When the (100) surface of AgCuAl (I4mm) (14.2 Å film) is calculated with r2SCAN, the electron work function is 4.1 eV. We ran PBE+D3(BJ) on an isolated sheet of MoReS₂Te₂ (Cm, No. 8) (1 layer thick) and found that its near-Fermi-level density of states (DOS, window half-width ≈ 0.2 eV) is 0.513 states/eV per atom. When InN₂Nb (P4/mmm, No. 123) is calculated with PBE, the near-Fermi-level density of states (DOS, window half-width ≈ 0.4 eV) is 0.454 states/eV per atom. When beta-AlLi (Fd3̄m, No. 227) is calculated with PBEsol, the volume is 16 Å3/atom. When a neutral arsenic vacancy in gray As (R3̄m, No. 166) (relative to the pure elements, supercell of 32 atoms) is calculated with MACE-MPA-0+D3(BJ) (machine-learned potential) (remark: doubtful: it relaxed to a cell whose proportions differ from the given one's by over 8%), the formation enthalpy is 1.4 eV. When diamond cubic Si(111) surface (hydrogen-terminated film, 9.4 Å thick) is calculated with revPBE (remark: doubtful: it includes the strain energy of another functional's geometry), the surface formation energy with respect to the bulk and H₂ molecules is 0.119 J/m². When Cu₆Ni(100) surface (C2/m, No. 12) (film 8.4 angstroms in thickness) is calculated with LDA, the electron work function is 4.9 eV. When a neutral titanium vacancy in ordered Hf₀.₂₅Zr₀.₂₅Ti₀.₅O₂ (C222, No. 21) (supercell of 36 atoms) is calculated with PBEsol, the total magnetic moment per cell is 2 μB.